DFT results

Within SevenNet-0 (machine-learned potential), rhombohedral Ca2MgZn3O6 (space group No. 146) (-3% (0001) biaxial strain) is found to have an atomic volume of 14 Å³ per atom.